Computed values

| Compound | Space group | Theory | Mean Ni–neighbor distance (12 nearest neighbors) [Å] |
|---|---|---|---|
| MgPt4NiPd3 | Fmm2 | DFT (PBEsol) | 2.702 |